DFT results

Formula, Space group, System, Functional, Remark, Result, measured
low-density a-InGaZnO4 model with ρ = 4.75 g·cm⁻³, -, "Zn atom (bonded to 3 O; 2.83 Å from the defect) at an O vacancy (charge +2; the missing O was bonded to 1 In and 2 Zn; nearest metals In at 2.3 Å, Zn at 2.5 Å, Zn at 2.8 Å, Ga at 3.2 Å and Ga at 3.4 Å)", LAK on r2SCAN geometries, "such values missed their lab check; a learned potential made the glass; the sign means little, as η is near 1", electric quadrupole interaction constant C_Q(⁶⁷Zn) 45.4 MHz, -
"Co(0001), with a full layer of H in fcc hollows", -, "band of the in-plane vibration of H bonded to three Co (the 4th highest in wavenumber of 4 such; 6 modes per cell), A_cell = 0.8 nm²", GGA-PBEsol, not checked against measurements, IR intensity per cell from the dynamic dipole normal to the surface 0.0 km/mol, -
reaction PbCl⁻(g) → Pb(g) + Cl⁻(g), -, -, ωB97M-V//ωB97X-D3(BJ), not checked against measurements; an atom's spin-orbit lowering may be too small, dissociation energy (T = 0 K) 0.91 eV, -
one N atom replacing one O atom in amorphous In-Ga-Zn oxide (In:Ga:Zn atomic ratio 2:1:2), -, "O site with d(O–Zn) = 1.97 Å and d(O–In) = 2.04, 2.09 Å in the defect-free cell", r²SCAN, "a learned potential made the glass; not checked against measurements, and a related check on crystals missed; one site in one model; in a larger cell the conduction band may take its electrons", "incorporation energy of ½N2 into the O vacancy (initial charge 0, final charge -1, Fermi energy at the CBM, negative if exothermic) 1.18 eV; incorporation energy of ½N2 into the O vacancy (initial charge +2, final charge -1, Fermi energy at the CBM, negative if exothermic) 1.24 eV", -
"cleavage of hydrogen from surface-bound CH3CH(CH3)NCHCH3, with CH3CH(CH3)NCCH3 and H both staying adsorbed, on θ-CuAl2(001) terminated by aluminum", -, -, r2SCAN+rVV10//rev-vdW-DF2, the same calculation in rev-vdW-DF2 missed its lab check, activation energy from the adsorbed reactant 1.16 eV; TS energy vs. gas-phase reactant -1.23 eV, -
vacuum-separated HfO2 (111) slab containing 5 cation planes and constructed from the non-centrosymmetric orthorhombic structure (space group Pca2_1), -, "bulk polarization along c, 1×2 supercell, OH⁻ on the positive termination and H⁺ on the negative one, each at a coverage of 3 per 90 Å² cell", PBEsol on r2SCAN+rVV10 geometries, not checked against measurements; sensitive to the arrangement of H, vacuum-level shift on going from the negatively to the positively polarised face 0.77 eV, -
gas-phase reaction Al(CH3)3 + cyclo[CH2SiH2CH2SiH2] → Al(CH2SiH2CH2SiH2CH3)(CH3)2, -, second reactant: a molecular model of a carbosilane ring of two Si; surface modeled: a low-k organosilicate, ωB97M-V//ωB97X-D3(BJ), -, Eckart tunneling correction factor for the highest transition state at 100 °C 1.1; Eckart tunneling correction factor for the highest transition state at 200 °C 1; Eckart tunneling correction factor for the highest transition state at 300 °C 1; Eckart tunneling correction factor for the highest transition state at 400 °C 1, -
gas-phase dissociative electron attachment e⁻ + EtOH → CH3CHOH⁻ + H, -, parent molecule: ethanol, ωB97M-V//ωB97X-D3(BJ), not checked against measurements, thermochemical threshold at 0 K 4.27 eV, -
H-covered 3C-SiC(001)-2×1, -, "band of the bend of SiH bonded to two C and Si (the higher in wavenumber of 2 such; 3 modes per cell) at the reacting site before the step CH3(g) + H* → CH4(g) (at a surface Si atom), A_cell = 1.5 nm²", rev-vdW-DF2, "not checked against measurements; less sure, as it couples to atoms that were held", IR intensity per cell from the dynamic dipole normal to the surface 0.5 km/mol, -
bare β-Si3N4(0001), -, "C atom (bonded to H, 2 C and Ru, and to Si of the surface) of intact adsorbed RuCp2, coverage 0.67 per nm²", r2SCAN ΔSCF on r2SCAN+rVV10 geometries, "its lab check passed, but had no case like this; the surface is metastable, as it has a lower form; partly dissociated, with a bond stretched by over 18%", BE(C 1s) relative to E_vac of the surface prior to adsorption (single-line experimental calibration) 290.87 eV, -
CoSi2, No. 225, "C1 fluorite lattice, compression ∥ [111], all other σ_ij = 0", r²SCAN, past the first instability in r2SCAN, separation r(Si–Si) of the neighboring atoms pulled apart most under compression to 8% strain 2.734 Å; separation r(Si–Si) of the neighboring atoms pulled apart most under compression to 10% strain 2.757 Å; separation r(Si–Si) of the neighboring atoms pulled apart most under compression to 12% strain 2.783 Å; separation r(Si–Si) of the neighboring atoms pulled apart most under compression to 14% strain 2.798 Å; separation r(Si–Si) of the neighboring atoms pulled apart most under compression to 16% strain 2.821 Å; separation r(Si–Si) of the neighboring atoms pulled apart most under compression to 18% strain 2.859 Å, -
amorphous In-Zn mixed oxide with a molar In-to-Zn ratio of 1:1, -, "In atom (bonded to 5 O; 2.87 Å from the defect) at interstitial H (charge -1; as H on metal; nearest metals In at 2.0 Å, In at 2.0 Å, Zn at 2.8 Å, In at 2.9 Å and In at 3.8 Å)", LAK on r2SCAN geometries, "such values missed their lab check, which had only other elements; a learned potential made the glass; usually not the lowest form at this charge", ¹¹⁵In C_Q -138 MHz, -
cyclo[C(CHCH2)CHCHCHCH]* on Mo(110), -, -, optB88-vdW//rev-vdW-DF2, the same calculation in rev-vdW-DF2 missed its lab check, formation energy referenced to gas-phase CH4 and H2 4.65 eV, -
V_Si near the fully strained Si0.75Ge0.25/Si(001) heterointerface, -, "in Si0.75Ge0.25, 2.1 Å from interface 1, bonded to 4 Si atoms", r²SCAN, one site in one model; a nearby site is lower; a lower state of another sort isn't counted; the same calculation in HSE06 missed its lab check, defect effective U parameter centered on charge state +1 0.03 eV; defect effective U parameter centered on charge state 0 0.58 eV; defect effective U parameter centered on charge state -1 0.07 eV, -
α-quartz SiO2, P3221, "B on Si's site next to Ga on Si's site, charge -1, spin 1/2, about C1 symmetry, nucleus: Si with 4 O at 1.60 to 1.62 Å, 3.56 Å from the atom with the most spin", DD-PBE0 on HSE06 geometries, -, local spin population from Voronoi analysis 0.001 electrons, -
amorphous InGaZnO_x (In/Ga/Zn molar ratio 2/3/1), -, "O atom (bonded to 3 In and 1 Zn; 3.57 Å from the defect) at interstitial H (charge +1; as a hydroxyl; nearest metals Ga at 2.6 Å, In at 2.6 Å, Ga at 2.7 Å, In at 2.8 Å and In at 3.0 Å)", HSE06 on r2SCAN geometries, such values missed their lab check; a learned potential made the glass, nuclear quadrupole coupling constant C_Q of ¹⁷O -2.32 MHz, -
H_i near the Si3N4/GaN interfaces (polar faces of GaN), -, "0.0 Å into the amorphous Si3N4 from interface 2, the N face, (000-1), of GaN against Si3N4, bonded to 1 N at charge +1, bonded to 1 N at charge -1", HISS, "one site in one model; a metastable level in HSE06; the defect moves or rebonds away from this site; the H stays a proton, with its electrons on the stack's own atoms; the same calculation in HSE06 missed its lab check", thermodynamic charge transition level ε(+1/0) referenced to the GaN valence band maximum 3.65 eV, -
Ni2Ga3, P-3m1, -, GGA-PBEsol, -, cell length a 4.012 Å; lattice parameter c 4.845 Å, "a = 4.054, c = 4.882 Å (β', trigonal or hexagonal)"
Cu solute at the (20-21)[1-210] symmetrical tilt grain boundary in hcp Ru, -, one segregated atom for every 0.72 nm² of boundary, r²SCAN, not checked against measurements; the host has moments that may be an artifact, "segregation energy to the free surface, referenced to a substitutional solute in bulk Ru, without solute migration to another surface site after cleavage (negative favours segregation) -1.13 eV", -
3R-MoS2, R3m, interstitial Si, DD-RSH-CAM, a lower state may be missing; this method missed its lab check, (0/2+) charge transition level above the VBM 1.03 eV; (0/2+) charge transition level below the CBM 0.36 eV, -
the reaction SiCl3F* → SiCl2F* + Cl* on Si-terminated Mo5Si3(110), -, -, optB88-vdW//rev-vdW-DF2, the same calculation in rev-vdW-DF2 missed its lab check, activation energy from the adsorbed reactant 0.63 eV; TS energy vs. gas-phase reactant 0.14 eV, -
"H-transfer step from adsorbed OCHC(O)O to the Cu(111) surface, OCHC(O)O* → OC(O)CO* + H*", -, -, optB88-vdW//rev-vdW-DF2, the same calculation in rev-vdW-DF2 missed its lab check, activation energy from the adsorbed reactant 1.24 eV, -
gaseous AlMe2(OiPr), -, name: isopropoxodimethylaluminium (DMAI), B2GP-PLYP-D3(BJ)//ωB97X-D3(BJ), not checked against measurements; the ion is at best metastable, electron affinity (adiabatic) -0.12 eV; vertical detachment energy of the anion 0.70 eV, -
the reaction CH2CH* → CH2C* + H* on Al/Ni-terminated NiAl(110), -, -, RPBE//rev-vdW-DF2, not checked against measurements, ΔE_rxn (species adsorbed separately) -0.03 eV, -